First-principles data

At the HSE06 ΔSCF on r2SCAN+rVV10 geometries level, a C atom (in a molecule with no bond to the surface; bonded to 3 H and C; C-C 1.51 Å; one of 3 alike) of intact adsorbed Hf(NEtMe)4 on low-cristobalite SiO₂ (101) facet terminated by single silanols at 4.9/nm² (coverage 0.61 per nm²) (remark: its lab check passed, but had no case like this; at best metastable, as a reacted form is lower) shows a C 1s binding energy (referenced to the vacuum level of the adsorbate-free surface, calibrated to one measured line) of 289.89 eV.